First-principles data

Y2AgAuS4 (space group #187) | r²SCAN+rVV10 and r²SCAN | centre of the most intense infrared absorption band 220 cm^-1 | absolute infrared intensity of the most intense band 1442 km/mol | total infrared absorption intensity 2530 km/mol | highest polar longitudinal optical phonon frequency 403 cm^-1
delafossite-type CuTaN2 | r2SCAN meta-GGA | centre of the most intense infrared absorption band 188 cm^-1 | absolute infrared intensity of the most intense band 6383 km/mol | total infrared absorption intensity 8138 km/mol | highest polar longitudinal optical phonon frequency 708 cm^-1
SnICl (space group #62) | r²SCAN+rVV10 and r²SCAN | centre of the most intense infrared absorption band 46 cm^-1 | absolute infrared intensity of the most intense band 310 km/mol | total infrared absorption intensity 743 km/mol | highest polar longitudinal optical phonon frequency 248 cm^-1
vacancy-ordered double perovskite Cs2SnCl6 (space group Fm-3m) | r²SCAN+rVV10 and r²SCAN | centre of the most intense infrared absorption band 301 cm^-1 | absolute infrared intensity of the most intense band 543 km/mol | total infrared absorption intensity 921 km/mol | highest polar longitudinal optical phonon frequency 322 cm^-1
RuP3O9 (space group #14) | r²SCAN and HSE06 | centre of the most intense infrared absorption band 965 cm^-1 | absolute infrared intensity of the most intense band 1992 km/mol | total infrared absorption intensity 12212 km/mol | highest polar longitudinal optical phonon frequency 1317 cm^-1
alpha-Zn3(BO3)(PO4) | r2SCAN meta-GGA | centre of the most intense infrared absorption band 1216 cm^-1 | absolute infrared intensity of the most intense band 1445 km/mol | total infrared absorption intensity 8302 km/mol | highest polar longitudinal optical phonon frequency 1329 cm^-1
Hg(NH2)Cl (space group #51) | r²SCAN+rVV10 and r²SCAN | centre of the most intense infrared absorption band 3302 cm^-1 | absolute infrared intensity of the most intense band 1179 km/mol | total infrared absorption intensity 2428 km/mol | highest polar longitudinal optical phonon frequency 3377 cm^-1
AgZnGaS3 (space group Cm) | r2SCAN meta-GGA | centre of the most intense infrared absorption band 284 cm^-1 | absolute infrared intensity of the most intense band 435 km/mol | total infrared absorption intensity 1621 km/mol | highest polar longitudinal optical phonon frequency 410 cm^-1
Rb2Bi2(SeO3)3F2 (space group #8) | r2SCAN meta-GGA | centre of the most intense infrared absorption band 666 cm^-1 | absolute infrared intensity of the most intense band 1704 km/mol | total infrared absorption intensity 11446 km/mol | highest polar longitudinal optical phonon frequency 830 cm^-1
PdIn6Ga2O8 (space group #225) | r2SCAN meta-GGA | centre of the most intense infrared absorption band 356 cm^-1 | absolute infrared intensity of the most intense band 10863 km/mol | total infrared absorption intensity 13223 km/mol | highest polar longitudinal optical phonon frequency 571 cm^-1
BaYS2F (space group P4/mmm) | r²SCAN+rVV10 and r²SCAN | centre of the most intense infrared absorption band 328 cm^-1 | absolute infrared intensity of the most intense band 788 km/mol | total infrared absorption intensity 2514 km/mol | highest polar longitudinal optical phonon frequency 518 cm^-1
NaBa2IO6 (space group #225) | r2SCAN meta-GGA | centre of the most intense infrared absorption band 673 cm^-1 | absolute infrared intensity of the most intense band 1893 km/mol | total infrared absorption intensity 4924 km/mol | highest polar longitudinal optical phonon frequency 734 cm^-1
MgAs2Se4 (space group #166) | r²SCAN+rVV10 and r²SCAN | centre of the most intense infrared absorption band 60 cm^-1 | absolute infrared intensity of the most intense band 3241 km/mol | total infrared absorption intensity 5733 km/mol | highest polar longitudinal optical phonon frequency 310 cm^-1
SrSb2O6 (space group #193) | r2SCAN meta-GGA | centre of the most intense infrared absorption band 533 cm^-1 | absolute infrared intensity of the most intense band 2250 km/mol | total infrared absorption intensity 5209 km/mol | highest polar longitudinal optical phonon frequency 695 cm^-1
Bi4MgO8 (space group #1) | r2SCAN meta-GGA | centre of the most intense infrared absorption band 319 cm^-1 | absolute infrared intensity of the most intense band 1269 km/mol | total infrared absorption intensity 12758 km/mol | highest polar longitudinal optical phonon frequency 646 cm^-1
BaSrMnO4 (space group #107) | r²SCAN+U and HSE06 | centre of the most intense infrared absorption band 230 cm^-1 | absolute infrared intensity of the most intense band 6564 km/mol | total infrared absorption intensity 9866 km/mol | highest polar longitudinal optical phonon frequency 674 cm^-1